Simulation summary

| Compound | Method | ρ [g/cm^3] | Formation energy with respect to competing phases [meV/atom] | Atomisation energy per atom [eV atom⁻¹] | Electronic density of states at the Fermi level N(EF) [per eV per atom] |
|---|---|---|---|---|---|
| ThCr2Si2-type YIr2Si2 | DFT (r2SCAN) | 10.73 | -95 | 6.72 | 0.35 |